FeTa2O6 [C2/m] was studied in hybrid DFT (HSE06), where its enthalpy of formation equals -2.62 eV atom⁻¹. Within vdW-DF-cx, Ga2GeSe [I-42d] (remark: doubtful: it includes the strain energy of another functional's geometry) is found to have an enthalpy of formation of -0.29 eV atom⁻¹. Ni3Pt3Co [Imm2] was studied in PET-OMat-S (machine-learned potential), where its enthalpy of formation equals -0.06 eV atom⁻¹. CsRb3Pd2Se4 [Cm] was studied in SevenNet-l3i5+D3(BJ) (machine-learned potential), where its enthalpy of formation equals -0.90 eV atom⁻¹. AlNiRu2TiSi [I4mm] was studied in DFT-LDA (remark: doubtful: it includes the strain energy of another functional's geometry), where its enthalpy of formation equals -0.68 eV atom⁻¹. Within optB88-vdW, Zr3HfSe4Te4 [Cm] is found to have an enthalpy of formation of -1.22 eV atom⁻¹. Within DFT-LDA, Sn8Ge4PbSi3 [Pm] (remark: doubtful: it includes the strain energy of another functional's geometry) is found to have an enthalpy of formation of 0.12 eV atom⁻¹. AlAgYCa [F-43m] was studied in DFT (PBEsol), where its enthalpy of formation equals -0.30 eV atom⁻¹. Within rVV10, Pt2HfS2Se4 [C2/m] is found to have an enthalpy of formation of -0.73 eV atom⁻¹. ordered InP0.75As0.25 [R3m] was studied in PBEsol+D3(BJ) (remark: doubtful: it includes the strain energy of another functional's geometry), where its enthalpy of formation equals -0.13 eV atom⁻¹. ZnAg2F5 [Cmcm] was studied in r2SCAN+SOC, where its enthalpy of formation equals -1.68 eV atom⁻¹. Within DFT (PBEsol), Au3Ba4 [P-1] (remark: doubtful: it relaxed to a cell whose proportions differ from the given one's by over 8%) is found to have an enthalpy of formation of -0.56 eV atom⁻¹. Within BEEF-vdW, RuNiBaGe2 [I-4m2] (remark: doubtful: it includes the strain energy of another functional's geometry) is found to have an enthalpy of formation of -0.45 eV atom⁻¹. SnMnS4 [P2/m] was studied in DFT-LDA (remark: doubtful: it includes the strain energy of another functional's geometry), where its enthalpy of formation equals -0.47 eV atom⁻¹. Within PET-OMat-S (machine-learned potential), ZnPtCe [Pnma] is found to have an enthalpy of formation of -0.87 eV atom⁻¹. Within DFT (r2SCAN), Ca2C2At [C2/c] is found to have an enthalpy of formation of -0.74 eV atom⁻¹. Within SCAN, SnGePb3Si3 [Cm] is found to have an enthalpy of formation of 0.31 eV atom⁻¹. Within WC, Al4P2BiAs [I-4] is found to have an enthalpy of formation of -0.35 eV atom⁻¹. BiSn4In4Sb3 [P3m1] was studied in MACE-MPA-0 (machine-learned potential), where its enthalpy of formation equals 0.01 eV atom⁻¹. PdBaSb2 [Cmcm] was studied in r2SCAN+D3(BJ)+SOC (remark: doubtful: it includes the strain energy of another functional's geometry), where its enthalpy of formation equals -0.91 eV atom⁻¹. V5Se2S2 [C2/m] was studied in PET-OMat-S (machine-learned potential), where its enthalpy of formation equals -0.76 eV atom⁻¹. Within hybrid DFT (HSE06), NiZrMg [P-62m] is found to have an enthalpy of formation of -0.17 eV atom⁻¹. YGeS [I4/mmm] was studied in DFT (r2SCAN), where its enthalpy of formation equals -1.54 eV atom⁻¹. Within DFT (PBEsol), AlGaInSb3 [P3m1] is found to have an enthalpy of formation of -0.09 eV atom⁻¹.